Calculated properties

the reaction W(C6H6)2(g) + 3 H2(g) → W(s) + C6H6(g) + 3 C2H4(g) by ωB97M-V with measured sublimation enthalpies (remark: this method missed its lab check) -> ΔH$_{r}$ at 298 K -2.15 eV
the reaction Cu(P(CH3)3)(acac)(g) + 2 Al(CH3)3(g) → CuAl(s) + Al(acac)(CH3)2(g) + P(CH3)3(g) + 4 CH3(g), acac: acetylacetonate by CCSD(T) with measured sublimation enthalpies and rev-vdW-DF2's formation energy of the solid -> ΔH$_{r}$ at 298 K 4.22 eV
gas-to-solid reaction forming one MoSi$_{2}$(s) from Mo(PF$_{3}$)$_{6}$(g) and 4 SiHCl$_{3}$(g), with 2 SiCl$_{4}$(g), 6 PF$_{3}$(g) and 4 HCl(g) as by-products by ωB97M(2) with measured sublimation enthalpies and rev-vdW-DF2's formation energy of the solid (remark: the same calculation in ωB97M-V missed its lab check) -> ΔH$_{r}$ at 298 K 4.50 eV
reaction CoCp(CO)2(g) + 2 SiH3N(CH3)2(g) → CoSi2(s) + CpH(g) + 2 HN(CH3)2(g) + 2 CO(g) + 3/2 H2(g) by ωB97M(2) with measured sublimation enthalpies and rev-vdW-DF2's formation energy of the solid (remark: the same calculation in ωB97M-V missed its lab check) -> ΔH$_{r}$ at 298 K 1.87 eV
the reaction Ni(acac)2(g) + 6 (CH3)2NNH2(g) → Ni(s) + 3 C2H2(g) + 12 HCN(g) + 4 CO(g) + 22 H2(g), acac: acetylacetonate by ωB97M-V with measured sublimation enthalpies (remark: this method missed its lab check) -> ΔH$_{r}$ at 298 K 23.77 eV
reaction Ni(iPr-amd)2(g) + Si2H6(g) → NiSi2(s) + 6 C2H2(g) + 4 HCN(g) + 12 H2(g), iPr-amd: N,N'-diisopropylacetamidinate by ωB97M-V with measured sublimation enthalpies and rev-vdW-DF2's formation energy of the solid (remark: this method missed its lab check) -> ΔH$_{r}$ at 298 K 20.16 eV
reaction 1/2 [RuCl2(CO)3]2(g) + 5/3 Al(C2H5)3(g) → RuAl(s) + 2/3 AlCl3(g) + 5 C2H4(g) + 3 CO(g) + 5/2 H2(g) by ωB97M(2) with measured sublimation enthalpies and rev-vdW-DF2's formation energy of the solid (remark: the same calculation in ωB97M-V missed its lab check) -> ΔH$_{r}$ at 298 K 3.37 eV
deposition of solid Mo from one MoOCl$_{4}$(g) and 4 Al(CH$_{3}$)$_{3}$(g), releasing 4 Al(CH$_{3}$)$_{2}$Cl(g), CO(g) and 3 CH$_{4}$(g) by ωB97M-V with measured sublimation enthalpies (remark: this method missed its lab check) -> ΔH$_{r}$ at 298 K -6.21 eV
reaction Ru(dmpd)2(g) + 8 O3(g) → Ru(s) + 10 CO2(g) + 4 CO(g) + 11 H2(g), dmpd: 2,4-dimethylpentadienyl by ωB97M(2) with measured sublimation enthalpies (remark: the same calculation in ωB97M-V missed its lab check) -> ΔH$_{r}$ at 298 K -60.29 eV
reaction 5 TiF4(g) + 112/9 SiCl4(g) + 16 H2(g) → Ti5Si3(s) + 80/9 SiCl2F2(g) + 5/9 SiF4(g) + 32 HCl(g) by ωB97M-V with measured sublimation enthalpies and rev-vdW-DF2's formation energy of the solid (remark: this method missed its lab check) -> ΔH$_{r}$ at 298 K 16.53 eV
the reaction Co(iPr-amd)2(g) → Co(s) + 3/2 HiPr-amd(g) + 1/2 CH3CH(CH3)NCCH2(g) + 1/2 CH3CN(g) + 1/4 C2H4(g), HiPr-amd: N,N'-diisopropylacetamidine, iPr-amd: N,N'-diisopropylacetamidinate by ωB97M(2) with measured sublimation enthalpies (remark: the same calculation in ωB97M-V missed its lab check) -> ΔH$_{r}$ at 298 K 0.83 eV
reaction 9 Cu(P(CH3)3)Cp(g) + 15/2 [AlH(CH3)2]2(g) → Cu9Al4(s) + 3 Al(CH3)2Cp(g) + 8 Al(CH3)3(g) + 6 CpH(g) + 9 P(CH3)3(g) + 9/2 H2(g) by ωB97M(2) with measured sublimation enthalpies and rev-vdW-DF2's formation energy of the solid (remark: the same calculation in ωB97M-V missed its lab check) -> ΔH$_{r}$ at 298 K 3.70 eV
conversion of Rh(CH$_{2}$CHCH$_{2}$)$_{3}$(g) + 3/4 (CH$_{3}$)$_{3}$CNH$_{2}$(g) into Rh(s) + 45/16 CH$_{3}$C(CH$_{2}$)CH$_{3}$(g) + 3/4 HCN(g) by ωB97M(2) with measured sublimation enthalpies (remark: the same calculation in ωB97M-V missed its lab check) -> ΔH$_{r}$ at 298 K -0.85 eV
reaction Ni(PF3)4(g) + SiH3CH3(g) → NiSi(s) + 4 PF3(g) + H2(g) + CH4(g) by ωB97M-V with measured sublimation enthalpies and rev-vdW-DF2's formation energy of the solid (remark: this method missed its lab check) -> ΔH$_{r}$ at 298 K -0.33 eV
reaction Sc(Me-amd)3(g) + 3 SiH2I2(g) → ScSi(s) + 2 SiHI3(g) + 4 C2H2(g) + 4 HCN(g) + 19/2 H2(g) + N2(g), Me-amd: N,N'-dimethylacetamidinate by ωB97M-V with measured sublimation enthalpies and rev-vdW-DF2's formation energy of the solid (remark: this method missed its lab check) -> ΔH$_{r}$ at 298 K 17.74 eV
reaction Pt(acac)2(g) + 4 chd(g) → Pt(s) + 2 Hacac(g) + 4 C6H6(g) + 3 H2(g), Hacac: acetylacetone (enol), acac: acetylacetonate, chd: 1,3-cyclohexadiene by ωB97M-V with measured sublimation enthalpies (remark: this method missed its lab check) -> ΔH$_{r}$ at 298 K -2.98 eV
the reaction 2 Co(iPr-amd)2(g) + SiCl4(g) → Co2Si(s) + 4 CH3CH(CH3)NC(CH3)NC(CH3)CH3(g) + 4 HCl(g), iPr-amd: N,N'-diisopropylacetamidinate by ωB97M(2) with measured sublimation enthalpies and rev-vdW-DF2's formation energy of the solid (remark: the same calculation in ωB97M-V missed its lab check) -> ΔH$_{r}$ at 298 K 4.01 eV
deposition of one formula unit of solid WSi$_{2}$ from one WOCl$_{4}$(g) and 7 SiHCl$_{3}$(g), releasing 4 SiCl$_{4}$(g), SiCl$_{3}$OH(g) and 6 HCl(g) by CCSD(T) with measured sublimation enthalpies and rev-vdW-DF2's formation energy of the solid -> ΔH$_{r}$ at 298 K -0.12 eV
reaction 2 NiCp(NO)(g) + 5 [Al(CH3)2Cl]2(g) + 25/2 H2(g) → Ni2Al3(s) + 2 AlCp(g) + 5 Al(CH3)Cl2(g) + 15 CH4(g) + 2 NH3(g) + 2 H2O(g) by ωB97M(2) with measured sublimation enthalpies and rev-vdW-DF2's formation energy of the solid (remark: the same calculation in ωB97M-V missed its lab check) -> ΔH$_{r}$ at 298 K -8.49 eV
the reaction Cu(acac)2(g) + HCOOH(g) → Cu(s) + Hacac(g) + CH3C(CH2)OH(g) + CH2CO(g) + CO2(g), Hacac: acetylacetone (enol), acac: acetylacetonate by ωB97M-V with measured sublimation enthalpies (remark: this method missed its lab check) -> ΔH$_{r}$ at 298 K 0.76 eV
reaction IrCp(CO)2(g) + 5/2 NH3(g) → Ir(s) + 5/2 C2H4(g) + 2 CO(g) + 5/4 H2(g) + 5/4 N2(g) by ωB97M(2) with measured sublimation enthalpies (remark: the same calculation in ωB97M-V missed its lab check) -> ΔH$_{r}$ at 298 K 2.81 eV
deposition of Ti$_{5}$Si$_{4}$(s) from 5 Ti(N(CH$_{3}$)$_{2}$)4(g) and 2 Si$_{2}$Cl$_{6}$(g) with release of 20 CH$_{3}$NCH$_{2}$(g), 4 H$_{2}$(g) and 12 HCl(g) by ωB97M(2) with measured sublimation enthalpies and rev-vdW-DF2's formation energy of the solid (remark: the same calculation in ωB97M-V missed its lab check) -> ΔH$_{r}$ at 298 K 30.09 eV
reaction Co(acac)3(g) + 1/2 Si2H6(g) → CoSi(s) + 9/2 C2H4(g) + 6 CO(g) + 3 H2(g), acac: acetylacetonate by ωB97M(2) with measured sublimation enthalpies and rev-vdW-DF2's formation energy of the solid (remark: the same calculation in ωB97M-V missed its lab check) -> ΔH$_{r}$ at 298 K 6.94 eV
gas-to-solid reaction forming one TiSi$_{2}$(s) from TiCl$_{4}$(g) and 4 Si$_{2}$H$_{6}$(g), with 2 SiCl$_{2}$(g), 4 H$_{2}$(g) and 4 SiH$_{4}$(g) as by-products by ωB97M(2) with measured sublimation enthalpies and rev-vdW-DF2's formation energy of the solid (remark: the same calculation in ωB97M-V missed its lab check) -> ΔH$_{r}$ at 298 K 1.17 eV
the reaction 5 MoOCl4(g) + 13/3 Si3H8(g) → Mo5Si3(s) + 5 SiCl4(g) + 5 SiO(g) + 52/3 H2(g) by ωB97M-V with measured sublimation enthalpies and rev-vdW-DF2's formation energy of the solid (remark: this method missed its lab check) -> ΔH$_{r}$ at 298 K -20.94 eV
reaction Ni(iPr-amd)2(g) + AlH(CH3)2(g) → NiAl(s) + HiPr-amd(g) + CH3CHCH2(g) + CH3CCH(g) + CH3CN(g) + HCN(g) + 5/2 H2(g) + CH4(g), HiPr-amd: N,N'-diisopropylacetamidine, iPr-amd: N,N'-diisopropylacetamidinate by ωB97M-V with measured sublimation enthalpies and rev-vdW-DF2's formation energy of the solid (remark: this method missed its lab check) -> ΔH$_{r}$ at 298 K 2.14 eV